DFT results

Formula & Space group & Theory & Calculated density [g/cm³] & Decomposition energy ΔEd (compound minus competing phases) [meV/atom] \\
\hline
Cr5F18Li3Nb & P321, No. 150 & r2SCAN+U & 3.77 & 55 \\